Simulation summary

compound, symmetry, case, functional, remark, result
MnK2I5, "I4mm, No. 107", "(100)-oriented surface, 4.2 Å thick", TM, -, ionization potential (IP) 5.70 eV
Ti4ZrHfN6, "P3m1, No. 156", "neutral zirconium vacancy defect (Vac_Zr), 48-atom supercell, referenced to the pure elements", HSE06, doubtful: it includes the strain energy of another functional's geometry, formation energy E_f 2.54 eV
MgPd3O6, Cmmm, "Li substituting for Mg, 1 in 4", vdW-DF-C09, doubtful: it includes the strain energy of another functional's geometry, substitution energy 2.97 eV
ZnCdSeTe, "Cc, No. 9", "(010)-oriented surface, 4.3 Å thick", r²SCAN, -, ionization potential (IP) 5.86 eV
RhLiS2, "P-3m1, No. 164", -, SOGGA, -, arithmetic mean of the Voigt and Reuss shear moduli 42.69 GPa; Hill-averaged Young's modulus 108.2 GPa; elastic constant C11 179.2 GPa; elastic constant C12 66.25 GPa; elastic constant C13 42.98 GPa; elastic constant C33 87.94 GPa
Ti6IrPd, Pm-3, "Co substituting for Ir, 1 in 4", PBEsol, -, average DOS within approximately ±0.4 eV of the Fermi level 1.357 states/eV per atom
InAl3BAs5, R3m, "(11-20) surface, 7.9 Å film", LDA, doubtful: it includes the strain energy of another functional's geometry, γ_surf 0.64 J m-2
Pb5Se5S, "C2/m, No. 12", -, r²SCAN, -, average DOS within approximately ±0.4 eV of the Fermi level 0.535 states/eV per atom
ordered HfS1.5Se0.5, "P3m1, No. 156", "neutral sulfur vacancy defect (Vac_S) (site 3 of 3), periodic cell with 24 atoms", HSE12, doubtful, theoretical maximum bandgap in the neighbourhood of the Fermi energy 0.652 eV; cell spin magnetic moment 0.500 μB; largest atomic spin magnetic moment 0.041 μB
PtY2Si, "Amm2, No. 38", "(010)-oriented surface, 4.0 Å thick", HSE12+SOC, doubtful: this k-mesh is coarse for a metal, ionization potential (IP) 2.22 eV
hexagonal rubidium hexafluorogermanate, "P63mc, No. 186", "radium on the rubidium site (Ra_Rb) (site 1 of 2), sublattice concentration 1/8", N12, "doubtful: the moment doesn't fit the electron count, so bands are partly filled on this k-mesh", cell spin magnetic moment 0.889 μB; largest atomic spin magnetic moment 0.318 μB
NbIr8, I4/mmm, "neutral Ir vacancy (next to 11 Ir and 1 Nb), 27-atom cell, Nb-rich", MS0, doubtful: it includes the strain energy of another functional's geometry, formation energy E_f 2.67 eV
HgBeS2, "I-42d, No. 122", "(110)-oriented surface, 7.7 Å thick", PBEsol, -, ionization potential (IP) 6.18 eV
Mg2CdHgTe4, I-4, -, r²SCAN, -, ΔH_f -0.71 eV atom⁻¹
Mg4PtCu, I422, -, PBEsol, -, average volume per atom 18.0 Å³ per atom
Sn6Rh4La, "I-42m, No. 121", "(001)-oriented surface, 4.8 Å thick", BLYP, -, average DOS within approximately ±0.2 eV of the Fermi level 0.448 states/eV per atom
Bi4Li4Se3S, "Cm, No. 8", -, r²SCAN, -, ΔH_f -0.79 eV atom⁻¹
VHf2N3, "P-3m1, No. 164", "(10-10)-oriented surface, 8.1 Å thick", r²SCAN+SOC, doubtful, work function Φ 3.68 eV
ZnSr2Ba, "C2/m, No. 12", "neutral barium vacancy defect (Vac_Ba), periodic cell with 32 atoms", r²SCAN+D3(BJ)-ATM, -, average DOS within approximately ±0.4 eV of the Fermi level 0.994 states/eV per atom
BaAgO2, P4/mmm, "Ca substituting for Ba, 25% Ca", HSE06, -, average DOS within approximately ±0.4 eV of the Fermi level 0.128 states/eV per atom
Ag2PdY3, "P-3m1, No. 164", "platinum on the palladium site (Pt_Pd), sublattice concentration 1/6", HSE06, -, average DOS within approximately ±0.4 eV of the Fermi level 0.551 states/eV per atom
Na2CoS2, Ibam, "As substituting for S, 1 in 12", PBEsol, -, substitution energy 1.24 eV
Al6AuPd5, "P2/m, No. 10", "neutral palladium vacancy defect (Vac_Pd) (site 2 of 3), periodic cell with 24 atoms", r²SCAN, -, mean outward relaxation of the nearest neighbours around the defect -0.083 Å; largest displacement of a host atom 0.117 Å
Al2Zn4Ca, "I4/mmm, No. 139", "neutral zinc vacancy defect (Vac_Zn), periodic cell with 28 atoms", AM05, -, average DOS within approximately ±0.4 eV of the Fermi level 0.355 states/eV per atom